Calculated properties

According to DFT-LDA, the Rh-Al compound Rh₃Al (I4/mmm) has an average volume per atom of 13.3 Å³ per atom.
According to SOGGA11-X, MgV2S6 (C2/m) has a computed band gap E_g of 3.23 eV.
According to BEEF-vdW, tin carbide (Sn₃C) (R3̄m) has an electronic density of states near the Fermi level (within about 0.2 eV) of 0.417 states/eV per atom.
At the r2SCAN meta-GGA level, Ca4PNBr2 (P2/m) shows an electron band mass of 0.51 mₑ.